1. HfSi (Cmcm, No. 63), partner: Al(001): r2SCAN adhesion work on the Al(001) surface (r2SCAN meta-GGA) 2.00 J/m^2, r2SCAN wetting ratio with Al(001) 0.93, r2SCAN interface energy with Al(001) 0.89 J/m^2
2. HfNb2S3 (P-62m, No. 189), partner: Al(001): r2SCAN adhesion work on the Al(001) surface (r2SCAN meta-GGA) 1.83 J/m^2, r2SCAN wetting ratio with Al(001) 0.85